DFT results

Within r²SCAN+rVV10, an MFM capacitor at V = 0 (film: Pca21 HfO2 (001), both electrodes: WN (0001) with N termination) (tFE = 8 cation layers, WN (NiAs type) strained to the FE, abrupt interfaces, single domain, P referenced to Fm-3m fluorite) (remark: this method missed its lab check; the electrode is strained by up to 6.7%; an electrode reconstructed; includes any change in the interface's bonding) is found to have a change in the electron barrier on polarization switching (pointing away from the electrode minus toward it) of -3.17 eV and an effective screening length of -0.151 Å.
Within RPBE//r²SCAN+rVV10, the etch step *NH2 + *NH → *N + NH3(g) (NH3 forming from NH2 and a neighbouring NH; once the site has reacted with 3 HCl) on bare TiN(100) (1.16 nm² cell) (remark: not checked against measurements; its electronic state is in doubt; the initial surface may have a lower form; the reference surface relaxed to a lower form) is found to have a reaction energy (to the adsorbed products, before desorption) of -1.18 eV.